First-principles data

formula; space group; case; theory; shortest Sn···Sn pair distance d_min [Å]
Hf4W2Al5Sn; P2/m, No. 10; two solute atoms far from each other; DFT-r2SCAN; 5.264
Sr4Pd6Cu2SnSb7; P1, No. 1; near pair; DFT-r2SCAN; 3.896
SnPt11Al4; Pm; close pair; DFT-r2SCAN; 3.091